First-principles data

r²SCAN+rVV10//rev-vdW-DF2 run on SiH₄ adsorbed on Rh(111) already carrying 11.9 F adatoms per square nanometre, 1.01 nm² cell (remark: the same calculation in rev-vdW-DF2 missed its lab check on clean surfaces; it may split as it lands; the slab's lower magnetic state isn't used) finished: surface binding energy of the adsorbate, Eb (negative if bound) = -0.94 eV
rev-vdW-DF2 run on Al(C₂H₅)₃ adsorbed on the (100) facet of NiAl with Al as the terminating layer (remark: this method missed its lab check; some starts fell apart, so it may be short-lived) finished: surface binding energy of the adsorbate, Eb (negative if bound) = -1.50 eV, formation energy with Al(s), CH₄(g) and H₂(g) as reference states = 2.90 eV